Task: estimate the r2SCAN result for tetragonal Sr3HfZr2O9 (P4/mmm, no. 123) (+2% [001] uniaxial strain, lateral dimensions fixed).
Answer: electron effective mass m* 0.53 m₀